Compound, Space group, Method, "Near-Fermi-level density of states (DOS, window half-width ≈ 0.4 eV) [states/eV per atom]"
ScTiN2, Pmmn, TPSS, 0.299
orthorhombic ReWO₆, Pmma, DFT-PBEsol, 0.133